Compound & Case & Method & Remark & Result \\
\hline
gaseous Hf(C2H5)I3 & - & ωB97X-D3(BJ) & - & molecular dipole moment 2.38 D \\
gaseous Ti(vinyl)(NMe2)3 & name: tris(dimethylamido)(vinyl)titanium & ωB97M-V without VV10//ωB97X-D3(BJ) & - & molecular dipole moment 1.53 D \\
gaseous MnCp(CO)2(NH3) & name: amminedicarbonyl(cyclopentadienyl)manganese & ωB97M-V without VV10//ωB97X-D3(BJ) & - & molecular dipole moment 4.75 D \\
gaseous WCl3F3 & - & ωB97X-D3(BJ) & - & molecular dipole moment 0.74 D \\
gaseous triplet CuH(SiHCl2)Cp & - & ωB97X-D3(BJ) & a species has a lower, rearranged form; a species is a high-lying triplet, not what would really form & molecular dipole moment 5.56 D \\
gaseous GeH3OC(CH3)(CHC(CH3)(O)) & - & ωB97X-D3(BJ) & - & molecular dipole moment 2.52 D \\
gaseous AgC5F6HN2, the monomer of Ag3(C5HF6N2)3 (C5HF6N2 has SMILES FC(F)(F)c1cc(C(F)(F)F)[n-]n1) & from the crystal with space group P$\bar{1}$, 2 formula units per primitive cell, an ordered model of a disordered crystal & rev-vdW-DF2 & - & molecular dipole moment 6.84 D; lowest ω$_{harm}$ 12 cm-1 \\
gaseous AlH(GeH2CH3)(CH3) & - & ωB97X-D3(BJ) & - & molecular dipole moment 1.39 D \\
gaseous RhBr(CO)2 & - & ωB97X-D3(BJ) & - & molecular dipole moment 3.34 D \\
gaseous Al(CH3CH(CH3)O)(NH2NH)(CH3) & - & ωB97X-D3(BJ) & - & molecular dipole moment 2.34 D \\
gaseous ZrH4 & - & ωB97X-D3(BJ) & - & molecular dipole moment 0.00 D \\
gaseous W(CO)4(NMe3) & name: tetracarbonyl(trimethylamine)tungsten & ωB97M-V without VV10//ωB97X-D3(BJ) & - & molecular dipole moment 8.90 D \\
gaseous Mo(cyclo[C(CH2)CHCHCHCHCH])(PhMe) & - & ωB97X-D3(BJ) & - & molecular dipole moment 2.68 D \\
gaseous Mo(NHSi(NH2)3)(CO)2(NO) & - & ωB97X-D3(BJ) & - & molecular dipole moment 5.99 D \\
gaseous Ta(NH2NH)(CH3)3Cl & - & ωB97X-D3(BJ) & - & molecular dipole moment 6.30 D \\
gaseous LaEt2(OH) & name: diethyl(hydroxo)lanthanum & ωB97M-V without VV10//ωB97X-D3(BJ) & - & molecular dipole moment 2.34 D \\
gaseous Pt(PF3)2 & - & PBE0-D3(BJ) & - & μ 0.56 D \\
gaseous Si(CH3)2(OCH3)2 & - & ωB97X-D3(BJ) & - & molecular dipole moment 0.35 D \\
gaseous IrH(CH3O)(EtCp)(CO) & - & ωB97X-D3(BJ) & - & molecular dipole moment 3.51 D \\
gaseous Se(OiPr)2 & name: diisopropoxoselenium & ωB97M-V without VV10//ωB97X-D3(BJ) & - & molecular dipole moment 0.49 D \\
gaseous Cu3(C9H24N3Si2)2(hmds) (C9H24N3Si2 has SMILES CN(C)C(=N[Si](C)(C)C)[N-][Si](C)(C)C) & from the crystalline phase in C2/c with Z$_{prim}$ = 2 & rev-vdW-DF2 & - & molecular dipole moment 2.33 D; lowest ω$_{harm}$ 25 cm-1; ⟨Cu–N⟩ 1.888 Å; mean Cu···Cu distance of bridged pairs 2.692 Å \\
gaseous V(NtBu)F3 & name: (tert-butylimido)trifluorovanadium & ωB97M-V without VV10//ωB97X-D3(BJ) & - & molecular dipole moment 4.14 D \\
gaseous MoH(GeH3)Cp2 & - & ωB97X-D3(BJ) & - & molecular dipole moment 3.70 D \\
gaseous Pt(CH3)(NH2)2Cp & - & ωB97X-D3(BJ) & - & molecular dipole moment 2.25 D \\